Calculated properties

N in place of one Ir atom in the top plane of the Ir(111) surface (N relaxes off the site) was studied in BEEF-vdW on rescaled rev-vdW-DF2 geometries (remark: the same calculation in rev-vdW-DF2 missed its lab check on pure metals; metastable, as the impurity lies lower away from the site), where its ΔE for host + NH3(g) → host with N in place of one Ir + 3/2 H2(g) + Ir(s) equals 2.30 eV and its segregation energy ΔE_seg referenced to a like site 4.4 Å beneath the surface (negative values favour this site) equals -2.24 eV.

F_Si in NiSi(010) (Ni/Si-terminated, site depth 3.3 Å) (axes b < a < c) was studied in BEEF-vdW on rescaled rev-vdW-DF2 geometries (remark: the same calculation in rev-vdW-DF2 missed its lab check on pure metals; run without spin, though it may be magnetic), where its substitution energy of F for Si (F referenced to gas-phase HF minus ½ H2, Si to solid Si) equals 2.62 eV and its segregation energy ΔE_seg referenced to a like site 5.0 Å beneath the surface (negative values favour this site) equals -0.01 eV.

Within r2SCAN+rVV10 on rescaled rev-vdW-DF2 geometries, P substituting for one Pt atom at a depth of 4.0 Å in Si-terminated PtSi(011) (axes b < a < c) (remark: the same calculation in rev-vdW-DF2 missed its lab check on pure metals) is found to have a ΔE for host + PH3(g) → host with P in place of one Pt + 3/2 H2(g) + Pt(s) of 2.72 eV.

one tungsten atom incorporated on the cobalt sublattice of CoSi2 at 1.9 Å below the Co/Si-terminated (110) face was studied in r2SCAN+rVV10 on rescaled rev-vdW-DF2 geometries (remark: the same calculation in rev-vdW-DF2 missed its lab check on pure metals), where its formation energy of substitutional W on the Co site, referenced to solid W and ferromagnetic solid Co equals 2.55 eV.

Within rev-vdW-DF2, B_Ni in NiAl(110) (Al/Ni-terminated, site depth 2.1 Å) (B relaxes off the site) (remark: this method missed its lab check on pure metals) is found to have a B-for-Ni substitutional energy with μ(B) = E(BH3, gas) − (3/2)E(H2, gas) and μ(Ni) = E(FM bulk Ni) per atom of 1.26 eV and a segregation energy ΔE_seg referenced to a like site 4.2 Å beneath the surface (negative values favour this site) of -0.44 eV.

Within r2SCAN+rVV10 on rescaled rev-vdW-DF2 geometries, substitutional C on one Al site 4.0 Å below the Al-terminated Al3Ti(110) surface (C relaxes off the site) (remark: the same calculation in rev-vdW-DF2 missed its lab check on pure metals) is found to have a ΔE for host + CH4(g) → host with C in place of one Al + 2 H2(g) + Al(s) of 3.49 eV.

Cu in place of one Si atom in the top plane of the Ru/Si-terminated CsCl-type RuSi(110) surface was studied in BEEF-vdW on rescaled rev-vdW-DF2 geometries (remark: the same calculation in rev-vdW-DF2 missed its lab check on pure metals), where its substitutional formation energy E_form (Cu supplied by solid copper, Si removed to solid silicon) equals 1.24 eV and its segregation energy ΔE_seg referenced to a like site 4.2 Å beneath the surface (negative values favour this site) equals -0.11 eV.

Within RPBE on rescaled rev-vdW-DF2 geometries, Hf substituting for one Si atom at a depth of 2.5 Å in Si-terminated tetragonal WSi2(112) (remark: the same calculation in rev-vdW-DF2 missed its lab check on pure metals) is found to have a substitutional formation energy E_form (Hf supplied by solid hafnium, Si removed to solid silicon) of 1.06 eV and a segregation energy ΔE_seg referenced to a like site 4.4 Å beneath the surface (negative values favour this site) of -0.22 eV.

Within RPBE on rescaled rev-vdW-DF2 geometries, As in place of one Si atom 2.5 Å below the Si-terminated tetragonal MoSi2(112) surface (remark: the same calculation in rev-vdW-DF2 missed its lab check on pure metals) is found to have a ΔE for host + AsH3(g) → host with As in place of one Si + 3/2 H2(g) + Si(s) of 0.44 eV and a segregation energy ΔE_seg referenced to a like site 4.4 Å beneath the surface (negative values favour this site) of 0.11 eV.

Al at an Ta site in a-TaC (mean over sites) was studied in r²SCAN (remark: not checked against measurements; a learned potential made the glass), where its formation energy of the substitutional atom, bulk Al and Ta references equals 1.79 eV.

Within r²SCAN, Cu at an Ru site in a-Ru50Zr50 (mean over sites) (remark: not checked against measurements; a learned potential made the glass) is found to have a formation energy of the substitutional atom, bulk Cu and Ru references of 0.28 eV.

substitutional Ga on one Si site 4.6 Å below the Si-terminated NiSi2(111) surface was studied in RPBE on rescaled rev-vdW-DF2 geometries (remark: the same calculation in rev-vdW-DF2 missed its lab check on pure metals), where its ΔE for host + GaH3(g) → host with Ga in place of one Si + 3/2 H2(g) + Si(s) equals -1.34 eV.

Within RPBE on r2SCAN geometries, Al on W's site in amorphous W2C (mean over sites) (remark: not checked against measurements; a learned potential made the glass) is found to have a formation energy of the substitutional atom, bulk Al and W references of -0.02 eV.

a single Ru_Mo defect on a site 4.0 Å under the stepped (321) surface of Mo was studied in RPBE on rescaled rev-vdW-DF2 geometries (remark: the same calculation in rev-vdW-DF2 missed its lab check on pure metals), where its substitutional formation energy E_form (Ru supplied by solid ruthenium, Mo removed to solid molybdenum) equals 0.51 eV.

Within rev-vdW-DF2, the Br_Ru defect 2.1 Å below the Ru(0001) surface (remark: this method missed its lab check on pure metals) is found to have a substitution energy of Br for Ru (Br referenced to gas-phase HBr minus ½ H2, Ru to solid Ru) of 4.34 eV and a segregation energy ΔE_seg referenced to a like site 4.2 Å beneath the surface (negative values favour this site) of 0.21 eV.

one platinum atom incorporated on the aluminum sublattice of IrAl at 4.4 Å below the Al/Ir-terminated (110) face was studied in r2SCAN+rVV10 on rescaled rev-vdW-DF2 geometries (remark: the same calculation in rev-vdW-DF2 missed its lab check on pure metals), where its substitutional formation energy E_form (Pt supplied by solid platinum, Al removed to solid aluminum) equals 3.86 eV.

Sb in place of one Al atom 2.2 Å below the Al/Rh-terminated RhAl(110) surface was studied in RPBE on rescaled rev-vdW-DF2 geometries (remark: the same calculation in rev-vdW-DF2 missed its lab check on pure metals), where its ΔE for host + SbH3(g) → host with Sb in place of one Al + 3/2 H2(g) + Al(s) equals 1.26 eV and its segregation energy ΔE_seg referenced to a like site 4.3 Å beneath the surface (negative values favour this site) equals -0.49 eV.

Within RPBE on rescaled rev-vdW-DF2 geometries, the Si-terminated TaSi2(10-12) slab with one Ta atom substituted for Si in its uppermost atomic plane (remark: the same calculation in rev-vdW-DF2 missed its lab check on pure metals) is found to have a substitutional formation energy E_form (Ta supplied by solid tantalum, Si removed to solid silicon) of 2.09 eV and a segregation energy ΔE_seg referenced to a like site 4.2 Å beneath the surface (negative values favour this site) of 0.32 eV.

W substituting for one Ir atom at a depth of 3.5 Å in Si-terminated IrSi(011) (axes b < a < c) was studied in RPBE on rescaled rev-vdW-DF2 geometries (remark: the same calculation in rev-vdW-DF2 missed its lab check on pure metals), where its substitutional formation energy E_form (W supplied by solid tungsten, Ir removed to solid iridium) equals 1.68 eV.

Within RPBE on rescaled rev-vdW-DF2 geometries, the Cl_W defect 4.4 Å below the W(110) surface (remark: the same calculation in rev-vdW-DF2 missed its lab check on pure metals) is found to have a substitution energy of Cl for W (Cl referenced to gas-phase HCl minus ½ H2, W to solid W) of 5.49 eV.

Within rev-vdW-DF2, the N_Rh defect 4.0 Å below the Rh(110) surface (N relaxes off the site) (remark: this method missed its lab check on pure metals) is found to have a ΔE for host + NH3(g) → host with N in place of one Rh + 3/2 H2(g) + Rh(s) of 3.43 eV and a segregation energy ΔE_seg referenced to a like site 5.2 Å beneath the surface (negative values favour this site) of 0.04 eV.

the In_Ta defect 2.2 Å below the Ta(110) surface was studied in RPBE on rescaled rev-vdW-DF2 geometries (remark: the same calculation in rev-vdW-DF2 missed its lab check on pure metals), where its ΔE for host + InH3(g) → host with In in place of one Ta + 3/2 H2(g) + Ta(s) equals -0.85 eV and its segregation energy ΔE_seg referenced to a like site 4.6 Å beneath the surface (negative values favour this site) equals 0.54 eV.

Zn in place of one Al atom in the top plane of the Al-terminated θ-CuAl2(001) surface was studied in rev-vdW-DF2 (remark: this method missed its lab check on pure metals), where its substitutional formation energy E_form (Zn supplied by solid zinc, Al removed to solid aluminum) equals 0.05 eV and its segregation energy ΔE_seg referenced to a like site 4.7 Å beneath the surface (negative values favour this site) equals -0.21 eV.

Within BEEF-vdW on rescaled rev-vdW-DF2 geometries, Si-terminated MnP-type RhSi(011) with Sb substituted for one Rh atom 0.8 Å below the surface (axes b < a < c, Sb relaxes off the site) (remark: the same calculation in rev-vdW-DF2 missed its lab check on pure metals) is found to have a ΔE for host + SbH3(g) → host with Sb in place of one Rh + 3/2 H2(g) + Rh(s) of 0.33 eV.